First-principles data

formula  space group  functional  remark  result
Sc4Ru2ZnGa  R-3m  DFT (r2SCAN)  -  Ga 4s electron count per atom (filled states) 1.2; Ga 4s-band center vs. E_F (occupied states) -6.82 eV; Ga 4p electron count per atom (filled states) 2.7; Ga 4p-band center vs. E_F (occupied states) -2.40 eV
Ti2FePdPt2Al2  P-4m2  DFT (r2SCAN)  -  DOS at the Fermi level (SOC included) 0.49 per eV per atom
HoHS  P-6m2, #187  DFT (r2SCAN)  4f levels left out  E_hull 0.0 meV atom⁻¹; theoretical density 7.42 g/cm^3
SrSi(BO3)2  R-3, #148  DFT (r2SCAN)  -  electron DOS effective mass 2.1 m₀; CB effective density of states at room temperature 7.5e+19 per cm³; energy separation between the two lowest conduction bands 0.67 eV; effective mass (holes) 2.9 m₀; valence band DOS mass 12 m₀; valence-band effective DOS at room temperature 1.1e+21 per cm³
AcGeMoO6  P312, #149  r2SCAN+U  -  ΔE to next VB (same spin) 1.68 eV
In5Se  C2/m, #12  DFT (r2SCAN)  metallic, and in good metals electrons carry most of the heat  Pugh ratio (K/G) 2.48; P-wave velocity V_P 2.78 km/s; transverse wave speed c_T 1.42 km/s; mean sound velocity v_m 1.59 km/s; Debye temperature 157 K; amorphous limit of the lattice thermal conductivity 0.34 W m⁻¹ K⁻¹
YNiIn  P-62m, #189  DFT (r2SCAN)  -  bulk elastic modulus 93 GPa
UTeBr3  P2/c, #13  r2SCAN+rVV10  -  net spin moment 0.40 μB per atom